First-principles data

Formula  Case  Theory  Remark  ¹⁷O NMR quadrupolar coupling parameter C_Q [MHz]
amorphous gallium-zinc oxide (2:1 Ga:Zn)  O atom (bonded to 2 Ga and 1 Zn; 2.80 Å from the defect) at an O vacancy holding one H (charge -1; as H on metal; the missing O was bonded to 3 Ga; nearest metals Ga at 1.5 Å, Ga at 2.0 Å, Zn at 2.7 Å, Ga at 2.8 Å and Zn at 3.4 Å)  LAK on r2SCAN geometries  such values missed their lab check; a learned potential made the glass; metals trap two of the electrons  5.06